## Au5W [#189]
vdW-DF results
electronic density of states near the Fermi level (within about 0.2 eV): 0.677 states/eV per atom

## Mn2CeBaO6 [#123]
HSE results
remark: doubtful: the cell isn't fully relaxed
electronic density of states near the Fermi level (within about 0.2 eV): 0.248 states/eV per atom
spin polarization P close to the Fermi level: 100 %
highest spin moment of any atom: 3.134 Bohr magnetons